First-principles data

With DD-PBE0 on HSE06 geometries, we obtain for the H(i)–Si(In) pair in InP (charge +1, spin 1/2, about C3v symmetry, nucleus: P with 1 Si at 2.27 Å and 3 In at 2.60 to 2.64 Å, 4.43 Å from the atom with the most spin, mean of 3 alike) (remark: this charge is never the stable one; the isotropic part lacks core polarization) an isotropic component of the phosphorus-31 hyperfine tensor of 27.6 MHz and a b(³¹P) (A∥ = a + 2b) of 11.1 MHz.